Simulation summary

Task: estimate the HSE06 result for a H–Ti defect pair (H_{i}–Ti_{Al}) in AlN.
Answer: binding energy (positive if they attract) (Fermi level at the valence band's top) -0.59 eV, binding energy (positive if they attract) (Fermi level at mid-gap) 0.46 eV, binding energy (positive if they attract) (Fermi level at the conduction band's bottom) 0.09 eV and binding energy (positive if they attract) (between neutral defects) 2.50 eV

Task: estimate the r2SCAN result for the CaY2O4(100) surface in Pnma, No. 62 (outermost layer half a plane of Ca, subsurface O, O, Y, YO, O, O, YO, Y, O, O, 2 Ca and O).
Answer: outer atoms move out from slab middle (Ca) -0.26 Å

Q: What does r2SCAN give for a dilute Cu solute in LaNiSn in Pnma (remark: it replaces Ni)?
A: The heat of solution at saturation is 0.15 eV and the change of volume is 3.6 Å³ per solute atom.

Task: estimate the r2SCAN with HSE06 band edges result for F at the O position in BaSbO(BO3) in Pnma, No. 62 (Wyckoff position 4c at (0.41, 0.25, 0.58), growth conditions giving the defect its lowest formation energy).
Answer: formation energy with Fermi level in mid gap 0.73 eV

Task: estimate the r2SCAN result for the Ti5Ga3(10-11) surface in P63/mcm, No. 193 (outermost layer Ti, subsurface Ga).
Answer: outer atoms move out from slab middle (Ti) -0.56 Å

Q: What does DD-RSH-CAM give for H vacancy in CuC3NH4I in P-1 (site 2i at 0.27 0.42 0.03)?
A: The transition level above valence band (0/-1) is 2.61 eV and the transition level below conduction band (0/-1) is 0.75 eV.

Task: estimate the HSE06 result for the (10-10) surface of AgCuGa2O4 in P-6m2 (ending in CuO2 over 2 Ga, from the bulk band edges).
Answer: electron affinity 4.20 eV

Q: What does r2SCAN with HSE06 band edges give for a Ge vacancy in La2MgGeO6 in R-3, No. 148 (optimal growth conditions for forming the defect) (remark: further charges may be stable)?
A: The formation energy with Fermi level at valence band top (charge -4) is 13.09 eV.

Task: estimate the r2SCAN result for the LaPO4(11-20) surface in P6222, No. 180 (outermost layer half a plane of O, subsurface half a plane of O, half a plane of La2P2, half a plane of O, 2 O, half a plane of O and LaP, from the bulk band edges).
Answer: ionization potential 7.57 eV

Task: estimate the r2SCAN with HSE06 band edges result for Bi at the Pb position in tetragonal perovskite PbTiO3 (optimal growth conditions for forming the defect) (remark: further charges may be stable).
Answer: formation energy with Fermi level at valence band top (charge +1) -1.78 eV and formation energy with Fermi level at valence band top (charge 0) 1.11 eV

Task: estimate the HSE06 result for a vacancy–In defect pair (V_{Ga}–In_{Ga}) in monoclinic Ga2O3 (remark: In_Ga–v_Ga(-3) may not be converged; In_Ga–v_Ga can rearrange into a lower defect).
Answer: transition level above valence band (-2/-3) 2.29 eV and transition level below conduction band (-2/-3) 1.89 eV

Q: What does r2SCAN with HSE06 band edges give for a Ta vacancy in β-TaON in P21/c, No. 14 (optimal growth conditions for forming the defect)?
A: The formation energy with Fermi level in mid gap is 8.56 eV.

Q: What does r2SCAN+rVV10 give for the AuTaTe5(041) surface in Cmcm, No. 63 (outermost layer Te (out of TaTe), subsurface Te, Au, Te, Te, Ta (out of TaTe) and AuTe2 and, on the other side, outermost layer Te (out of TaTe), subsurface Te, Te, Te, Ta (out of TaTe) and AuTe2)?
A: The mean surface energy is 0.30 J/m² and the mean tensile surface stress averaged over directions is 0.1 N/m.

Q: What does r2SCAN give for a neutral O vacancy in weberite-type Gd3NbO7 in C2221, No. 20 (8c site (0.2, 0.38, 0.48), under O-rich conditions)?
A: The formation energy is 5.70 eV.

Q: What does r2SCAN give for Be on Si's site next to O on C's site in 4H-SiC in P63mc?
A: The lowest energy found relative to the nearest pair (charge 0, 3.61 Å apart) is 1.92 eV.

Q: What does r2SCAN with HSE06 band edges give for a Sc vacancy in wolframite-type ScTaO4 in P2/c, No. 13 (remark: further charges may be stable)?
A: The unpaired electrons (charge +2) is 1, the unpaired electrons (charge +1) is 0.00 and the unpaired electrons (charge -3) is 0.00.